Ag1 Al1 Hg2 S4 (I-42m)
functional: DFT-r2SCAN
shear modulus: 17 GPa
Young's modulus: 47 GPa

Mo1 Sc1 (P4/nmm)
functional: DFT-r2SCAN
shear modulus: 55 GPa
Young's modulus: 139 GPa